Computed values

Calculations on He at a vacancy trap on the Sc sublattice of Al3Sc (space group Pm-3m) with r2SCAN+rVV10 on rescaled r2SCAN geometries (remark: not checked against measurements) yield a log₁₀ c_v for 50% He trapping at 100 °C (c_v in vacancies per host atom) of -32.0, a log₁₀ c_v for 50% He trapping at 400 °C (c_v in vacancies per host atom) of -18.2 and a log₁₀ c_v for 50% He trapping at 800 °C (c_v in vacancies per host atom) of -11.8.